L10 PdNi was studied in DFT-PBEsol, where its shear modulus equals 83 GPa and its Young's modulus equals 219 GPa. IrFe2O6 (space group #162) was studied in r2SCAN+U, where its shear modulus equals 119 GPa and its Young's modulus equals 303 GPa. CoFe3Ti4Sb4 (space group #215) was studied in DFT-r2SCAN, where its shear modulus equals 66 GPa and its Young's modulus equals 166 GPa. Within DFT-PBEsol, NiNbC (space group #123) is found to have a shear modulus of 145 GPa and a Young's modulus of 367 GPa. Within DFT-r2SCAN, ZnCa5O6 (space group #12) is found to have a shear modulus of 70 GPa and a Young's modulus of 176 GPa. Bi2ZrY2Se (space group #194) was studied in DFT-r2SCAN, where its shear modulus equals 43 GPa and its Young's modulus equals 108 GPa. AgSrSb (space group #194) was studied in r2SCAN+rVV10, where its shear modulus equals 32 GPa and its Young's modulus equals 80 GPa. Within DFT-r2SCAN, TcRuCa2O6 (space group #14) is found to have a shear modulus of 86 GPa and a Young's modulus of 225 GPa.